Calculated properties

Ba₃PdAl₁₀O₂₀ (C2/m) by r2SCAN => band center of the strongest IR absorption 644 1/cm, band strength A of the most intense IR absorption 1744 km/mol, sum of IR intensities 22913 km/mol, highest polar LO phonon frequency 986 1/cm
Ruddlesden–Popper Ba₃Sn₂O₇ by r2SCAN => band center of the strongest IR absorption 255 1/cm, band strength A of the most intense IR absorption 2838 km/mol, sum of IR intensities 9065 km/mol, highest polar LO phonon frequency 687 1/cm
KAlH₄P₄O₁₄ (P1̄) by r2SCAN+rVV10 and r2SCAN => band center of the strongest IR absorption 2701 1/cm, band strength A of the most intense IR absorption 7577 km/mol, sum of IR intensities 28979 km/mol, highest polar LO phonon frequency 3038 1/cm
BaZn₂F₆ (P3̄1m) by r2SCAN => band center of the strongest IR absorption 318 1/cm, band strength A of the most intense IR absorption 659 km/mol, sum of IR intensities 1916 km/mol, highest polar LO phonon frequency 453 1/cm
InSbSe₃ (Cmc2₁) by r2SCAN+rVV10 and r2SCAN => band center of the strongest IR absorption 140 1/cm, band strength A of the most intense IR absorption 454 km/mol, sum of IR intensities 1716 km/mol, highest polar LO phonon frequency 225 1/cm
Li5NCl2 (R-3m) by r2SCAN => band center of the strongest IR absorption 414 1/cm, band strength A of the most intense IR absorption 1097 km/mol, sum of IR intensities 3334 km/mol, highest polar LO phonon frequency 712 1/cm
La₅AgTe₈ (I4̄) by r2SCAN+rVV10 and r2SCAN => band center of the strongest IR absorption 105 1/cm, band strength A of the most intense IR absorption 480 km/mol, sum of IR intensities 3457 km/mol, highest polar LO phonon frequency 165 1/cm
zinc orthosilicate phase II by r2SCAN => band center of the strongest IR absorption 894 1/cm, band strength A of the most intense IR absorption 1379 km/mol, sum of IR intensities 4128 km/mol, highest polar LO phonon frequency 991 1/cm
P₂TeS₆ (R3) by r2SCAN+rVV10 and r2SCAN => band center of the strongest IR absorption 539 1/cm, band strength A of the most intense IR absorption 1882 km/mol, sum of IR intensities 6181 km/mol, highest polar LO phonon frequency 596 1/cm
BaZn₃ScGaO₇ (P6₃mc) by r2SCAN => band center of the strongest IR absorption 456 1/cm, band strength A of the most intense IR absorption 2193 km/mol, sum of IR intensities 8563 km/mol, highest polar LO phonon frequency 686 1/cm
MnC₆N₂H₄Br₂ (P2₁) by r2SCAN+rVV10 and HSE06 => band center of the strongest IR absorption 2314 1/cm, band strength A of the most intense IR absorption 174 km/mol, sum of IR intensities 1532 km/mol, highest polar LO phonon frequency 3199 1/cm
CuAlCr₄S₈ (F4̄3m) by r2SCAN and HSE06 => band center of the strongest IR absorption 428 1/cm, band strength A of the most intense IR absorption 1975 km/mol, sum of IR intensities 4189 km/mol, highest polar LO phonon frequency 452 1/cm
ZnGeF₆ (zinc fluorogermanate) (R3̄) by r2SCAN => band center of the strongest IR absorption 598 1/cm, band strength A of the most intense IR absorption 717 km/mol, sum of IR intensities 2028 km/mol, highest polar LO phonon frequency 690 1/cm
low-temperature trivanadium pentoxide by r2SCAN+U and PBEsol+U => band center of the strongest IR absorption 494 1/cm, band strength A of the most intense IR absorption 1496 km/mol, sum of IR intensities 8751 km/mol, highest polar LO phonon frequency 740 1/cm
LaNbO4 (Cmc21) by r2SCAN => band center of the strongest IR absorption 44 1/cm, band strength A of the most intense IR absorption 1814 km/mol, sum of IR intensities 9834 km/mol, highest polar LO phonon frequency 838 1/cm
HfV₂O₆ (Cm) by r2SCAN+U and HSE06 => band center of the strongest IR absorption 595 1/cm, band strength A of the most intense IR absorption 2211 km/mol, sum of IR intensities 12777 km/mol, highest polar LO phonon frequency 929 1/cm
Tm₂ZnS₄ (Pnma) by r2SCAN => band center of the strongest IR absorption 204 1/cm, band strength A of the most intense IR absorption 641 km/mol, sum of IR intensities 2973 km/mol, highest polar LO phonon frequency 372 1/cm
KCa(CO₃)F (potassium calcium fluorocarbonate) (P6̄m2) by r2SCAN => band center of the strongest IR absorption 1474 1/cm, band strength A of the most intense IR absorption 2327 km/mol, sum of IR intensities 3488 km/mol, highest polar LO phonon frequency 1557 1/cm
Gd₅O₄(SeO₃)₂Br₃ (C2/m) by r2SCAN and HSE06 => band center of the strongest IR absorption 328 1/cm, band strength A of the most intense IR absorption 2160 km/mol, sum of IR intensities 13008 km/mol, highest polar LO phonon frequency 918 1/cm
LiMo₂SbO₈ (C2/c) by r2SCAN => band center of the strongest IR absorption 688 1/cm, band strength A of the most intense IR absorption 2754 km/mol, sum of IR intensities 13962 km/mol, highest polar LO phonon frequency 956 1/cm
Cu₂ScAlO₄ (P3̄m1) by r2SCAN => band center of the strongest IR absorption 400 1/cm, band strength A of the most intense IR absorption 3815 km/mol, sum of IR intensities 5730 km/mol, highest polar LO phonon frequency 807 1/cm
Ag₅VS₄F₂ (Amm2) by r2SCAN => band center of the strongest IR absorption 425 1/cm, band strength A of the most intense IR absorption 2061 km/mol, sum of IR intensities 5289 km/mol, highest polar LO phonon frequency 478 1/cm
MgCdSn₂P₄ (I4̄) by r2SCAN+rVV10 and r2SCAN => band center of the strongest IR absorption 351 1/cm, band strength A of the most intense IR absorption 751 km/mol, sum of IR intensities 2896 km/mol, highest polar LO phonon frequency 377 1/cm
SnSiF₆ (C2/c) by r2SCAN => band center of the strongest IR absorption 584 1/cm, band strength A of the most intense IR absorption 726 km/mol, sum of IR intensities 3508 km/mol, highest polar LO phonon frequency 850 1/cm